Computed values

[HISS] Mg₂Ga₂S₅ (magnesium gallium sulfide), isolated sheet, 180°-twisted bilayer, S-on-S stacking: ionization energy = 6.47 eV
[rev-vdW-DF2] PbAt₂, isolated sheet, two stacked monolayers, same orientation, astatine above deeper-lying astatine: ionization energy = 5.95 eV